Calculated properties

According to LDA (VWN), sodium scandium tetrafluoride (R3̄m) (remark: doubtful) has a direction-averaged hole mass m<sub>h</sub> (harmonic mean) of 2.552 m₀.

According to GGA-PBEsol, BBaGaH<sub>2</sub>O<sub>3</sub> (P6<sub>3</sub>/m) (on the lattice of BaGaBO3F2) has a direction-averaged hole mass m<sub>h</sub> (harmonic mean) of 1.614 m₀.

According to GLLB-SC, a sheet of Hf2ZrS6 has a direction-averaged hole mass m<sub>h</sub> (harmonic mean) of 0.299 m₀.

At the r2SCAN meta-GGA level, Li<sub>8</sub>OTe<sub>3</sub> (Pm-3m) shows a direction-averaged hole mass m<sub>h</sub> (harmonic mean) of 0.648 m₀.

According to r2SCAN meta-GGA, a sheet of SrO has a direction-averaged hole mass m<sub>h</sub> (harmonic mean) of 0.622 m₀.

According to GGA-PBE, In2Ga3AlN6 (Cm) (-1.2% biaxial strain in the (100) plane) has a direction-averaged hole mass m<sub>h</sub> (harmonic mean) of 0.355 m₀, a strain energy of 3.228 meV/atom and a ⟨σ<sub>∥</sub>⟩ (tension positive) of -3.327 GPa.

At the DFT-LDA level, 3C-CSi (+2.4% uniaxial strain along [001], other dimensions held) shows a direction-averaged hole mass m<sub>h</sub> (harmonic mean) of 0.506 m₀. In the lab, unstrained CSi (3C, F-43m) shows a hole mass of 0.45 m_e.

At the GGA-PBEsol level, ordered In<sub>0.5</sub>Sc<sub>0.5</sub>N (P3m1) shows a direction-averaged hole mass m<sub>h</sub> (harmonic mean) of 0.403 m₀.

According to rev-vdW-DF2, InS (C2/m) (-0.5% biaxial strain in the (001) plane) has a direction-averaged hole mass m<sub>h</sub> (harmonic mean) of 0.323 m₀.

According to GGA-PBE, GeMg<sub>2</sub>O<sub>6</sub>Ti (R3) has a direction-averaged hole mass m<sub>h</sub> (harmonic mean) of 1.624 m₀.

According to GGA-PBE, Cl<sub>6</sub>CsRbSn<sub>2</sub> (P4/mmm) has a direction-averaged hole mass m<sub>h</sub> (harmonic mean) of 0.110 m₀.

According to GGA-PBE, BaSrHf2O6 (P4/mmm) (+2% biaxial strain in the (001) plane) (remark: doubtful) has a direction-averaged hole mass m<sub>h</sub> (harmonic mean) of 1.303 m₀.

At the PBE+D3(BJ) level, AlBiO<sub>3</sub> (P6<sub>3</sub>/mmc) shows a direction-averaged hole mass m<sub>h</sub> (harmonic mean) of 1.245 m₀.

At the GGA-PBEsol level, Al<sub>2</sub>F<sub>9</sub>In (P4/mmm) shows a direction-averaged hole mass m<sub>h</sub> (harmonic mean) of 2.833 m₀.

According to r2SCAN meta-GGA, ordered PbS<sub>0.25</sub>Se<sub>0.75</sub> (Imma) has a direction-averaged hole mass m<sub>h</sub> (harmonic mean) of 0.136 m₀.

According to GGA-PBE, AlInS<sub>3</sub> (R32) has a direction-averaged hole mass m<sub>h</sub> (harmonic mean) of 0.690 m₀, a Voigt–Reuss–Hill shear modulus of 33.62 GPa, an isotropic Young's modulus in the Voigt–Reuss–Hill (VRH) scheme of 88.85 GPa, a stiffness matrix element C11 of 137.7 GPa and a stiffness matrix element C12 of 70.19 GPa.

At the GGA-PBE level, a sheet of Ga2SeS (+2% biaxial strain in its plane) (remark: doubtful) shows a direction-averaged hole mass m<sub>h</sub> (harmonic mean) of 2.730 m₀.

At the GGA-PBE level, Cd<sub>2</sub>MgSe<sub>2</sub>Te (P3m1) shows a direction-averaged hole mass m<sub>h</sub> (harmonic mean) of 0.279 m₀.

At the r2SCAN meta-GGA level, AuRb (Pm-3m) (on the lattice of CsAu) shows a direction-averaged hole mass m<sub>h</sub> (harmonic mean) of 0.263 m₀.

At the PBE+D3(BJ) level, Al<sub>2</sub>Ga<sub>3</sub>InP<sub>6</sub> (P-4m2) shows a direction-averaged hole mass m<sub>h</sub> (harmonic mean) of 0.265 m₀.

According to GGA-PBEsol, MgO (Fm-3m) (+3% uniaxial strain along [111], other dimensions held) has a direction-averaged hole mass m<sub>h</sub> (harmonic mean) of 0.838 m₀, a strain energy of 8.723 meV/atom and a σ (uniaxial, tension positive) of 10.27 GPa.

At the rev-vdW-DF2 level, NaN3 (C2/m) shows a direction-averaged hole mass m<sub>h</sub> (harmonic mean) of 2.318 m₀.

At the GGA-PBEsol level, In2GeSiO7 (Cm) (+1.5% uniaxial strain along [100], other dimensions held) (remark: doubtful) shows a direction-averaged hole mass m<sub>h</sub> (harmonic mean) of 1.581 m₀.

At the GGA-PBE level, AlGa<sub>3</sub>InN<sub>5</sub> (P1) (P1 order with 80% unlike pairs) shows a direction-averaged hole mass m<sub>h</sub> (harmonic mean) of 0.388 m₀ and a configurational energy (Cm ordering taken as zero) of -2.687 meV/atom.